{"compound": "monoclinic ZrO2", "space_group": "P21/c", "system": "Cl on O's site next to Sc on Zr's site, in its lowest form at each charge", "method": "hybrid DFT (HSE06)", "remark": "the supercell may bias an open shell's anisotropy; unreliable, as a carrier is only weakly bound; it may have changed its form; not checked against measurements", "thermodynamic transition level ε(0/-1) relative to the valence band maximum under -2% biaxial strain in the (001) plane [eV]": 5.257}
{"compound": "4H-silicon carbide", "system": "(Ti_Si + N_i) complex, ground-state configuration in each charge state", "method": "hybrid DFT (HSE06)", "remark": "the spin is unsure; its two charges lie on unlike sites or axes; a charge isn't stable at this strain; not checked against measurements", "thermodynamic transition level ε(+1/0) relative to the valence band maximum under -2% biaxial strain in the (001) plane [eV]": 1.167, "thermodynamic transition level ε(+1/0) relative to the valence band maximum under +2% biaxial strain in the (001) plane [eV]": -0.159}
{"compound": "wurtzite aluminum nitride", "system": "(S_N + N_i) complex, ground-state configuration in each charge state", "method": "hybrid DFT (HSE06)", "remark": "the pair may not be bound; it may have changed its form; not checked against measurements", "thermodynamic transition level ε(+1/0) relative to the valence band maximum under -2% biaxial strain in the (001) plane [eV]": 1.706}